Calculated properties

formula	case	functional	remark	result
Si(100)-(2×1) with Cl-Si-Si-Cl surface dimers (one Cl per dimer atom)	reaction Cl* + B2H6 → H* + B2H5Cl, cell footprint 1.18 nm²	r2SCAN+rVV10	this method missed its lab check on barriers	energy barrier with respect to the adsorbed state 1.87 eV; ETS relative to the separated reactants 1.68 eV
(001)-(2×1) surface of Ge, clean away from the reaction site	reaction H* + Cl* → HCl(g) (recombinative desorption) at neighbouring atoms of two dimers in one row (Ge-H and Sn-Cl), cell cross-section 2.56 nm² parallel to the surface	r2SCAN+rVV10	this method missed its lab check on barriers; the saddle may be that of another motion	activation energy 1.39 eV; ΔE‡_rev (adsorbed products) 0.09 eV; overall reaction barrier, maximum energy rise from any state to a subsequent state, including product desorption 1.66 eV
silylated alpha-cristobalite SiO₂ (101) surface, 2.4 O-SiMe3 and 2.4 OH per square nanometer	etch step (*O)Si(CH3)3 + HI(g) → (*O)SiI(CH3)2 + CH4(g) (HI replacing CH3), simulation cell with a 1.63 nm² cross-section parallel to the surface	rev-vdW-DF2//r2SCAN+rVV10	r2SCAN+rVV10 missed its lab check on barriers	reaction barrier with respect to the adsorbed reactant 1.32 eV; transition state energy with respect to the separated reactants 1.16 eV; barrier for the reverse step, starting from the adsorbed products 2.31 eV; overall activation energy with desorption included, taken as the largest climb from any state to a later one 1.32 eV
otherwise H-terminated 4H-SiC(0001)	reaction NH3(g) → NH2* + H* (dissociative adsorption) at two neighbouring top atoms (bare Si and bare Si), cell cross-section 0.98 nm² parallel to the surface	r2SCAN+rVV10	this method missed its lab check on barriers; a spin crossing wasn't calculated	activation energy with respect to the adsorbed reactant 0.08 eV; activation energy for the back reaction 2.01 eV
otherwise Cl-covered Si(001)-2×1 with rebonded SB steps	reaction Cl* + H* → HCl(g) (recombinative desorption) at two neighbouring rebonded atoms at a step's foot (Ge-Cl and Ge-H), 4.73 nm² cell	r2SCAN+rVV10	this method missed its lab check on barriers; a state with two lone dangling bonds may have a lower, spin-polarized form; the saddle may be that of another motion	activation energy 1.93 eV; ΔE‡_rev (adsorbed products) 0.05 eV; overall reaction barrier, maximum energy rise from any state to a subsequent state, including product desorption 2.31 eV
clean InN(10-10)	reaction Ge (adatom) + In (top layer) → Ge (top layer) + In (adatom) (an adatom's exchange into the top layer), 1.61 nm² cell	rev-vdW-DF2//r2SCAN+rVV10	not checked against measurements	activation energy 0.63 eV; activation energy for the back reaction 1.74 eV
β-Si3N4(0001) with 6.0 NH2 and 6.0 NH per nm²	reaction N-H* + SiMe3(NC4H8) → N-SiMe3* + pyrrolidine (first ligand exchange), 1.50 nm² cell	RPBE//r2SCAN+rVV10	r2SCAN+rVV10 missed its lab check on barriers	activation energy with respect to the adsorbed reactant 2.13 eV; ETS relative to separated reactants 2.49 eV; ΔE‡_rev (adsorbed products) 2.05 eV; overall reaction barrier, maximum energy rise from any state to a subsequent state, including product desorption 2.58 eV
hydroxyl-covered α-Al₂O₃(0001) surface bearing 15.3 bridging OH groups nm⁻²	reaction O-H* + Al(OiPr)3 → O-Al(OiPr)2* + iPrOH (first ligand exchange), cell cross-section 1.37 nm² parallel to the surface	ωB97M-V//r2SCAN+rVV10	r2SCAN+rVV10 missed its lab check on barriers	activation energy with respect to the adsorbed reactant 0.46 eV; ETS relative to separated reactants -2.62 eV
bare W(110)	reaction AcOH → OAc* + H* (by O-H scission; AcOH = acetic acid), 1.13 nm² cell	RPBE//r2SCAN+rVV10	r2SCAN+rVV10 missed its lab check on barriers; the adsorbed molecule has a nearly broken bond	energy barrier with respect to the adsorbed state 0.38 eV
Cu2O(100) with 5.6 bridging OH per nm² (a model of copper's native oxide)	reaction C6H11O* + H2O → C6H12O + OH* at a full inhibitor layer of 3-hexyne (bound by hexyne + H* → C6H11*; 2.8 per nm²), 1.43 nm² cell	rev-vdW-DF2//r2SCAN+rVV10	r2SCAN+rVV10 missed its lab check on layers' densities and losses; the adsorbed and transition states count from slightly different forms of the surface; the reference surface relaxed to a lower form	energy barrier with respect to the adsorbed state 0.89 eV
Nb(110) bearing 0.8 terrace F per nm²	etch step *NbF + *F → NbF2(g) (the Nb is an adatom, and takes F from the terrace), simulation cell with a 1.23 nm² cross-section parallel to the surface	rev-vdW-DF2//r2SCAN+rVV10	not checked against measurements; a higher saddle may lie on the way	activation energy 0.39 eV; barrier for the reverse step, starting from the adsorbed products 0.81 eV
hydroxylated h-La₂O₃(0001) with 10.0 OH/nm²	reaction O-H* + Hf(NMe2)4 → O-Hf(NMe2)3* + HNMe2 (first ligand exchange), cell cross-section 1.20 nm² parallel to the surface	rev-vdW-DF2//r2SCAN+rVV10	r2SCAN+rVV10 missed its lab check on barriers	activation energy with respect to the adsorbed reactant 0.13 eV; ETS relative to separated reactants -1.32 eV; ΔE‡_rev (adsorbed products) 0.38 eV; overall reaction barrier, maximum energy rise from any state to a subsequent state, including product desorption 0.47 eV
clean m-WO₃(001)	etch step COF2(g) → COF (on 1 O) + F (on 1 W) (COF2 breaking its C-F bond), simulation cell with a 1.08 nm² cross-section parallel to the surface	HSE06-D3(BJ)//r2SCAN+rVV10	not checked against measurements; a higher saddle may lie on the way	reaction barrier with respect to the adsorbed reactant 1.61 eV; transition state energy with respect to the separated reactants 0.97 eV; energy barrier for the back reaction 0.45 eV; highest overall barrier between any state and a later state on the energy profile 1.61 eV
a-HfO₂ (6.7 OH/nm²)	reaction C2H5O* + H2O → EtOH + OH* at a full inhibitor layer of ethanol (bound by EtOH + OH* → C2H5O* + H2O; 5.9 per nm²), cell footprint 1.19 nm²	ωB97M-V//r2SCAN+rVV10	r2SCAN+rVV10 missed its lab check on layers' densities and losses; one patch of a glass that a learned potential made; the reference surface relaxed to a lower form	energy barrier with respect to the adsorbed state 0.82 eV; ETS relative to the separated reactants -0.32 eV; reaction energy with the products still adsorbed, referenced to the separated reactants -0.54 eV; overall energy change of reaction from isolated reactants to isolated products 0.21 eV; desorption energy of the gaseous by-product 0.75 eV
clean copper (111) surface	reaction Ti(NMe2)4 → C8H23N4Ti* + H* (by C-H scission; Ti(NMe2)4 = tetrakis(dimethylamido)titanium), cell footprint 0.88 nm²	optB88-vdW//r2SCAN+rVV10	r2SCAN+rVV10 missed its lab check on barriers; crowded by its periodic images	energy barrier with respect to the adsorbed state 0.96 eV; ETS relative to the separated reactants -0.23 eV
CuCl(110) facet	ligand transfer Cl* + Hacac → acac* + HCl, which hands acac to a top Cu atom (originally bonded to 3 Cl), simulation cell with a 1.60 nm² cross-section parallel to the surface	rev-vdW-DF2//r2SCAN+rVV10	r2SCAN+rVV10 missed its lab check on barriers; a lower path may exist; the whole slab distorted, so it may not be the real surface	reaction barrier with respect to the adsorbed reactant 1.45 eV; transition state energy with respect to the separated reactants 0.75 eV; barrier for the reverse step, starting from the adsorbed products 0.01 eV